{"compound": "Si–Cl bond cleavage in Si(OH)3-Cl by H2O in aqueous solution", "system": "3 further explicit waters, in pure water, associative path", "method": "r2SCAN-D4/SMD//B3LYP-D4", "remark": "this method missed its lab check", "Gibbs free energy barrier at 25 °C (largest rise from the reactants or any preceding minimum) [kJ mol⁻¹]": 38.2, "log10(k_Eyring/s⁻¹) per bond at 25 °C in pure water": 6.1}
{"compound": "free-standing (001) slab of polar orthorhombic (Pca21) Hf0.5Zr0.5O2 with 4 cation layers", "system": "polar axis c, Hf and Zr in alternate planes, with 1 × (F⁻ added on the positive face and O replaced by F on the negative face) per 26 Å² cell", "method": "r2SCAN+rVV10", "remark": "not checked against measurements; rough, as the bare film leaves this phase", "total-energy change from the pristine slab per charge pair introduced at the surfaces, with HF as reactant and H2O as product (negative = exothermic) [eV]": -1.772}
{"compound": "CH3C(O)NC* → CH3CO* + CN* on Ru(0001)", "method": "rev-vdW-DF2", "remark": "not checked against measurements", "reaction energy relative to isolated adsorbed species, without coadsorbate interactions [eV]": 0.11}
{"compound": "substrate-free ZrO2 film 8 cation layers thick, cut parallel to the (111) plane of the monoclinic P21/c crystal", "system": "in-plane lattice relaxed, with areas as cut, bare", "method": "r2SCAN+rVV10", "remark": "not checked against measurements", "lower principal in-plane strain from the bulk's lattice (positive if tensile) [%]": -1.50, "higher principal in-plane strain from the bulk's lattice (positive if tensile) [%]": 0.20, "energy gained by relaxing the in-plane lattice [meV per cation]": 6.8}
{"compound": "B3 AlAs", "system": "Co_{Al} center, net spin 2 μB at charge 0 and 3 μB at charge -1", "method": "HSE", "(-1/0) level relative to the valence band maximum [eV]": 0.24, "(-1/0) level's depth below the conduction band minimum [eV]": 1.84}
{"compound": "the gas-phase dissociative electron attachment e⁻ + Mo(O)H → MoH⁻ + O", "method": "PBE0-D3(BJ)//ωB97X-D3(BJ)", "remark": "not checked against measurements; a ground state's spin is unsure", "thermochemical threshold Eth(0 K) [eV]": 5.26}
{"compound": "gas-phase dissociative ionization e⁻ + Ta(NEt)Br3 → Ta(NEt)Br2⁺ + Br + 2 e⁻", "method": "PBE0-D3(BJ)//ωB97X-D3(BJ)", "remark": "not checked against measurements", "thermochemical threshold Eth(0 K) [eV]": 11.82}
{"compound": "B3-type GaN with cation-site occupancies of 8.33% Ca and 8.33% Ge", "system": "stress-free, one quasi-random Ga40Ca4Ge4N48 cell", "method": "r2SCAN+rVV10", "remark": "not checked against measurements", "unit-cell parameter a [Å]": 4.543}
{"compound": "gas-phase dissociative ionization e⁻ + PH(OMe) → P(OMe) + H⁺ + 2 e⁻", "method": "r2SCAN-D4//ωB97X-D3(BJ)", "remark": "not checked against measurements", "thermochemical threshold Eth(0 K) [eV]": 16.67}
{"compound": "4H-SiC", "space_group": "P6_3mc, no. 186", "system": "C_{i} center, 4H polytype, charge +1, spin 1/2, about C1 symmetry, nucleus: C with 1 C at 1.31 Å and 2 Si at 1.83 to 1.84 Å, part of the defect, 1.31 Å from the atom with the most spin", "method": "HSE", "smallest-magnitude principal component of the carbon-13 HFC tensor [MHz]": -21.6, "A(¹³C) principal value (second largest in magnitude) [MHz]": -33.0, "¹³C hyperfine tensor eigenvalue with the largest absolute value [MHz]": 64.0, "core-polarization correction to the ¹³C Fermi-contact hyperfine coupling [MHz]": -29.0}
{"compound": "cubic Cu", "space_group": "Fm-3m, no. 225", "system": "Si_Cu-H_i pair, 108-site supercell, 2.19 Å apart, sharing 4 host neighbours, H beside 5 Cu", "method": "r²SCAN", "remark": "not checked against measurements", "binding energy of the complex (positive if association is favoured) [eV]": -0.369}
{"compound": "L21 LaAg2In", "system": "r2SCAN structure", "method": "r²SCAN", "remark": "the lattice has imaginary phonons at 295 K in one or more functionals", "Sharvin conductance per unit area through the (001) plane [×10¹⁵ S/m²]": 0.390, "Sharvin conductance per unit area through the (110) plane [×10¹⁵ S/m²]": 0.391, "Sharvin conductance per unit area through the (111) plane [×10¹⁵ S/m²]": 0.405}
{"compound": "surface reaction TiNF3_ads → TiNF2_ads + F_ads on TiN(100), N/Ti termination", "method": "RPBE//rev-vdW-DF2", "remark": "this method puts whole depositions too far uphill", "reaction energy relative to isolated adsorbed species, without coadsorbate interactions [eV]": 0.41}
{"compound": "amorphous SiO2 surface bearing 4.1 OH groups per nm²", "system": "reaction Mo(CO)6 → Mo(CO)5* + CO at a full inhibitor layer of 2,2,6,6-tetramethyl-3,5-heptanedione (enol) (bound by Hthd + OH* → C11H19O2* + H2O; 1.4 per nm²), 1.45 nm² cell", "method": "ωB97M-V//r2SCAN+rVV10", "remark": "not checked against measurements; one patch of a glass that a learned potential made; the reference layer relaxed to a lower form; the separated products may be too high; the slab has a lower form", "net reaction energy with reactants and products at infinite separation [eV]": 0.61}
{"compound": "fcc Ni", "system": "(V_{Ni} + Cu_{Ni}) complex, in the lowest form on its migration path", "method": "GGA-PBEsol", "remark": "a rival form or path lies close; the same calculation in RPBE missed its lab check", "relaxation volume [Å^3]": -2.9}
{"compound": "dissociation of Al(N(CH3)2)Cl* into Al(N(CH3)2)* and Cl* on Al/Ni-terminated NiAl(110)", "method": "RPBE//rev-vdW-DF2", "remark": "this method puts whole depositions too far uphill", "reaction energy relative to isolated adsorbed species, without coadsorbate interactions [eV]": 0.79}
{"compound": "Si0.5Ge0.5(100)(2×1) with one F per dimer atom", "system": "etch step (*Ge)2(*GeF)SiF + H(g) → (*Ge)2SiHF + *GeF• (H• breaking the Si-Ge dimer bond, from the Si side), at a site where one Si atom starts bonded to F at 1.59, Ge at 2.38, Ge at 2.39, Ge at 2.46 Å, 1.22 nm² cell", "method": "HSE06-D3(BJ)//r2SCAN+rVV10", "remark": "not checked against measurements; one random arrangement of the alloy", "ΔE_rxn (separated reactants → product) [eV]": -1.71}
{"compound": "C adatom overlayer on Co/Si-terminated CoSi2(110)", "system": "1.21 nm² cell", "method": "RPBE//rev-vdW-DF2", "remark": "not checked against measurements; the surface itself rearranges; may be far too high, as forms that rebuild the surface were set aside", "mean formation energy per adsorbate at 7.4 per nm², against CH4(g) and H2(g) [eV]": 2.82, "mean formation energy per adsorbate at 8.2 per nm², against CH4(g) and H2(g) [eV]": 2.82}
{"compound": "hexagonal V5P3 (vanadium phosphide)", "space_group": "P6_3/mcm, no. 193", "method": "rev-vdW-DF2", "remark": "not checked against measurements", "heat of formation at 298 K from solid vanadium and black phosphorus, with harmonic phonons [eV atom⁻¹]": -0.797}
{"compound": "amorphous In-Ga-Zn-O (In:Ga:Zn = 4:2:3)", "system": "Zn atom (bonded to 4 O; to 5 O without the defect; 2.35 Å from the defect) at an O vacancy holding one H (charge +1; as H on metal; the missing O was bonded to 1 In, 1 Ga and 1 Zn; nearest metals Ga at 1.9 Å, Zn at 2.3 Å, In at 2.6 Å, Zn at 3.0 Å and In at 3.5 Å)", "method": "LAK on r2SCAN geometries", "remark": "such values missed their lab check; a learned potential made the glass", "⁶⁷Zn NQCC (C_Q) [MHz]": 50.2}
{"compound": "amorphous Al2O3 surface bearing 7.2 OH groups per nm²", "system": "reaction O-H* + MoO2Cl2 → O-MoO2Cl* + HCl at a full inhibitor layer of (diethylamino)trimethylsilane (bound by SiMe3(NEt2) + H* → SiC3H9* + C4H11N; 2.7 per nm²), less one molecule per cell,, 1.11 nm² cell, gas at 10 Pa", "method": "transition-state theory on HSE06-D3(BJ)//r2SCAN+rVV10", "remark": "not checked against measurements; one patch of a glass that a learned potential made; the slab has a lower form; with estimated vibrations", "Ea(from adsorbed state, 400 °C) in the Arrhenius rate law [eV]": 1.09, "log k (base 10, k in s⁻¹) for the surface reaction from the adsorbed state at 400 °C": 5.1, "decadic logarithm of the reverse reaction rate constant, k in s⁻¹, at 400 °C": 7.8, "−kB d ln k_des/d(1/T) of the gaseous product at 400 °C [eV]": 0.39, "log10 k in s⁻¹ for the product desorption step at 400 °C": 12.7, "log10 of the reaction probability at 400 °C": -3.4}
{"compound": "Si3N4 with an amorphous structure", "system": "reaction Si-N + H2 → Si-H + H-N of one molecule with one Si-N bond, at one 1.74 Å bond picked as typical, with the attacked Si bonded to 4 N, and the leaving N to 3 Si at angles of 109° and 130° to the bond, with the molecule beside it, before it reacts", "method": "r2SCAN+rVV10", "remark": "a learned potential made the glass", "Bader charge on the attacked Si atom [e]": 3.10, "Bader charge q(N) of the leaving atom [e]": -2.31, "net Bader charge on the reacting molecule's attacking H [e]": 0.01, "net Bader charge on the transferring H [e]": -0.05}
{"compound": "monoclinic HfO2", "space_group": "P21/c", "system": "N on O's site next to Ti on Hf's site, charge +2, at a 3-fold site of O, C1 symmetry", "method": "PBEsol at r2SCAN's lattice", "bond length r(N–O) in the defect centre [Å]": 1.369}
{"compound": "aqueous conversion of [Fe(C5H7O2)(OH)(H2O)3]⁺ (octahedral, sextet, ligand bound by 2 carbonyl O) to [Fe(C5H7O2)(OH)(H2O)2]⁺ (trigonal bipyramidal, sextet, ligand bound by 2 carbonyl O)", "system": "balanced by liquid water; ligand, in any protonation state: acetylacetonate", "method": "ωB97M-V/SMD//B3LYP-D4 with no outer waters", "remark": "not checked against measurements", "standard Gibbs energy change (ΔG°, 25 °C) [kJ mol⁻¹]": 11.3}
{"compound": "bare Mo(110) surface", "system": "reaction Ru(tmm)(CO)3 → C7H5O3Ru* + H* (by C-H scission; Ru(tmm)(CO)3 = tricarbonyl(trimethylenemethane)ruthenium) at a full inhibitor layer of trimethoxy(propyl)silane (bound by Si(nPr)(OMe)3 → SiC5H13O2* + CH2O* + ½ H2; 2.0 per nm²), 1.54 nm² cell", "method": "r2SCAN+rVV10", "remark": "an unconfirmed saddle", "atoms-in-molecules (AIM) charge of the reacting C atom at the transition state [e]": -0.59, "atoms-in-molecules (AIM) charge of the reacting H atom at the transition state [e]": -0.15}
{"compound": "the reaction chain-C6* → 2 CCC* on Si-terminated tetragonal MoSi2(112)", "system": "chain-C6: a chain of bare carbon atoms", "method": "harmonic transition-state theory on r2SCAN+rVV10//rev-vdW-DF2", "remark": "the same calculation in rev-vdW-DF2 missed its lab check on barriers; the surface itself rearranges", "log10 of the reverse rate constant in s⁻¹ at 300 °C, per site at unit coverages": -9.6}
{"compound": "the reaction Rh(Cp)* + O* → Rh* + cyclo[CH(O)CHCHCHCH]* on Rh(111)", "method": "harmonic transition-state theory on rev-vdW-DF2", "remark": "this method missed its lab check on barriers; the saddle is only one stage's, and another may be higher; DFT didn't follow the whole path", "log10(kf/s⁻¹) at 200 °C, per site at unit coverages": -10.4, "log10(kf/s⁻¹) at 300 °C, per site at unit coverages": -6.5, "log10(kf/s⁻¹) at 400 °C, per site at unit coverages": -3.8, "log10 of the reverse rate constant in s⁻¹ at 300 °C, per site at unit coverages": 4.0}
{"compound": "polar orthorhombic HfO2 (S.G. 29, Pca21), 1.56% O site vacancies, uncompensated", "system": "(111) film at 0% biaxial strain, Hf32O63 cell", "method": "r2SCAN+rVV10", "mean Hf charge state from Bader partitioning, positive for electron loss [e]": 2.69, "mean O charge state from Bader partitioning, positive for electron loss [e]": -1.37}
{"compound": "Si2N2O", "space_group": "Cmc21", "system": "N on O's site next to interstitial H, charge -1, spin 1/2, about Cs symmetry, nucleus: Si with 1 O at 1.63 Å and 3 N at 1.71 to 1.73 Å, 3.02 Å from the atom with the most spin, mean of 2 alike", "method": "DD-PBE0 on HSE06 geometries", "remark": "this charge is never the stable one; the isotropic part lacks core polarization", "Fermi-contact hyperfine coupling a for silicon-29 [MHz]": -50.0, "²⁹Si dipolar hyperfine coupling T (A∥ = a_iso + 2T) [MHz]": -2.26}
{"compound": "cubic W", "space_group": "Im-3m, no. 229", "system": "boron interstitial at a coherent twin boundary (CTB) lying on (112)", "method": "RPBE on r2SCAN geometries", "remark": "not checked against measurements; may not be converged with the cell's size", "E_seg at the most favorable fault site, negative for attraction to the fault [eV]": -1.532}
{"compound": "wurtzite-structure ZnO with 4.17% of its cation sites occupied by Mg", "system": "stress-free, one quasi-random Zn46Mg2O48 cell, single domain", "method": "GGA-PBEsol", "remark": "not checked against measurements", "piezoelectric coefficient e33 [C/m2]": 1.26, "piezoelectric coefficient e31 [C/m2]": -0.64, "piezoelectric coefficient e15 [C/m2]": -0.49, "effective e31 of a clamped film [C/m2]": -1.28}
{"compound": "Mn at the Ir(111)/TiN(111) coincidence interface with Ti-terminated TiN", "system": "one solute atom per 1.02 nm², matched at 16:13 surface cells, rotated by 13.9°, TiN strained by 0.8% and 0.8%", "method": "GGA-PBEsol", "remark": "the same calculation in r2SCAN missed its lab check; an idealized interface, with no sites tried inside the TiN; the conductor would break within itself first", "ΔW_sep per solute atom (Rice-Wang), solute on the Ir fracture surface, negative for embrittlement [eV]": 0.07}